Calculated properties

NiCrB [C2/m] | r2SCAN meta-GGA | first-neighbor distance r(B–B) 1.77 angstrom | shortest Ni–B bond length 2.00 angstrom | shortest Cr–B bond length 2.23 angstrom
Pb3Mn2PaO9 [P-3m1] | r²SCAN+U | shortest Mn–O bond length 1.92 angstrom | shortest Pa–O bond length 2.16 angstrom | shortest Pb–O bond length 2.52 angstrom
ZnTi3B4 [Pmmm] | r2SCAN meta-GGA | first-neighbor distance r(B–B) 1.74 angstrom | shortest Ti–B bond length 2.31 angstrom | shortest Zn–B bond length 2.37 angstrom
Y2AuIn [P4/mmm] | r2SCAN meta-GGA | shortest Y–Au bond length 3.10 angstrom | shortest Y–In bond length 3.28 angstrom
barium tetrafluorostannate (BaSnF4) [Cmcm] | r2SCAN meta-GGA | shortest Sn–F bond length 2.08 angstrom | shortest Ba–F bond length 2.49 angstrom
UCs5Se5 [C2/m] | r²SCAN+rVV10 | shortest U–Se bond length 2.75 angstrom | shortest Cs–Se bond length 3.32 angstrom
Al7Ga6Sc4 [Im-3m] | r2SCAN meta-GGA | shortest Ga–Al bond length 2.57 angstrom | shortest Sc–Al bond length 2.96 angstrom
GaCo3Mg2 [P6_3/mmc] | r2SCAN meta-GGA | first-neighbor distance r(Co–Co) 2.39 angstrom | shortest Co–Ga bond length 2.47 angstrom | shortest Mg–Co bond length 2.85 angstrom
BaTa2Nb2O6 [P4/mmm] | r2SCAN meta-GGA | shortest Ta–O bond length 2.08 angstrom | shortest Nb–O bond length 2.09 angstrom | shortest Ba–O bond length 2.87 angstrom
ZnCaSi2 [Cmcm] | r2SCAN meta-GGA | first-neighbor distance r(Si–Si) 2.35 angstrom | shortest Zn–Si bond length 2.37 angstrom | shortest Ca–Si bond length 3.18 angstrom
OsAlAcO6 [P312] | r2SCAN meta-GGA | shortest Al–O bond length 1.90 angstrom | shortest Os–O bond length 1.92 angstrom | shortest Ac–O bond length 2.53 angstrom
PtLaCaSr2 [P4/mmm] | r2SCAN meta-GGA | shortest La–Pt bond length 2.81 angstrom | shortest Sr–Pt bond length 3.05 angstrom | shortest Sr–Ca bond length 4.15 angstrom